Simulation summary

Formula, Case, Theory, Remark, "Energy of the transition state relative to the neutral dangling bond alone, H2 in the gas and a hole at the valence edge of 3C-SiC [eV]"
Si dangling bond back-bonded to two C and one O near the SiO2/3C-SiC(001) interface, "0.8 Å into the 3C-SiC from interface 1, total charge +1, reaction: Si-H + H in a bond of the channel → bare Si + H2", HISS, "one path at one site in one model; the bonds that change differ from those named; an end point may not be fully relaxed; more than one step, with one saddle converged; the same calculation in HSE06 missed its lab check", -0.61